1. orthorhombic intermetallic Ba₃Mg₄Ga₄ (#71): r2SCAN average Bader volume of Ba 29.9 Å³, average Bader volume of Mg 11.3 Å³, average Bader volume of Ga 43.9 Å³